{"compound": "baddeleyite-type hafnium(IV) oxide", "system": "silver at an interstitial site, charge 0, spin 1/2, about C1 symmetry, nucleus: Hf with 7 O at 2.09 to 2.32 Å and 1 Ag at 2.57 Å, 2.57 Å from the atom with the most spin", "method": "DD-PBE0 on HSE06 geometries", "remark": "hardly checked against measurements for such a metal; this charge is never the stable one; the orbital term is left out, and may be large; the isotropic part lacks core polarization", "isotropic hyperfine coupling constant of ¹⁷⁷Hf [MHz]": 12.4, "axial part (A∥ − A_iso)/2 of the ¹⁷⁷Hf hyperfine tensor [MHz]": 7.07}
{"compound": "ordered Hf0.5Zr0.5O2", "space_group": "Pc", "system": "lanthanum–hydrogen complex (La_Hf–H_i), polar orthorhombic phase, Hf and Zr in alternate (001) planes, charge +1, spin 1/2, about C1 symmetry, nucleus: Hf with 7 O at 2.03 to 2.25 Å, 2.09 Å from the atom with the most spin", "method": "DD-PBE0 on HSE06 geometries", "remark": "a lower, rearranged state exists; the isotropic part lacks core polarization", "isotropic hyperfine coupling constant of ¹⁷⁷Hf [MHz]": -23.9, "axial part (A∥ − A_iso)/2 of the ¹⁷⁷Hf hyperfine tensor [MHz]": -0.85}